Calculated properties

When C$_{6}$H$_{4}$BrNO (P2$_{1}$) (at a pressure of 2 GPa) is calculated with B3LYP, the calculated band-gap energy is 2.90 eV.
When Na$_{2}$SiMoN$_{4}$ (I$\bar{4}$) (+3% (001) biaxial strain) is calculated with HISS, the calculated band-gap energy is 4.01 eV.
When Ir$_{3}$Pt$_{5}$ (P4/mmm) is calculated with r2SCAN+rVV10 (remark: doubtful), the density of states within about 0.2 eV of the Fermi energy is 1.553 states/eV per atom.
We ran HSE06 on Cu$_{2}$AuIn$_{4}$ (C2/m) and found that its density of states within about 0.2 eV of the Fermi energy is 0.320 states/eV per atom.
We ran HSE06+D3(BJ) on C$_{6}$H$_{10}$N$_{2}$O$_{4}$ (Ibam) (at a pressure of 3 GPa) and found that its calculated band-gap energy is 2.30 eV.
When Sr$_{2}$MgH$_{6}$ (P$\bar{3}$m1) ([11$\bar{2}$0] axis strained uniaxially by -1%) is calculated with r²SCAN (remark: doubtful), the CBM effective mass is 0.42 m_e.
We ran LDA on AuS$_{2}$Cl (C222$_{1}$) (remark: doubtful: it relaxed to a cell whose proportions differ from the given one's by over 8%) and found that its volume is 21.8 Å³/atom.
When Pb$_{4}$SSe$_{2}$Te (C2/m) (+0.75% (001) biaxial strain) is calculated with GFN1-xTB (tight binding), the E$_{strained}$ − E$_{unstrained}$ is 1.349 meV/atom and the ⟨σ$_{∥}$⟩ (tension positive) is 1.099 GPa.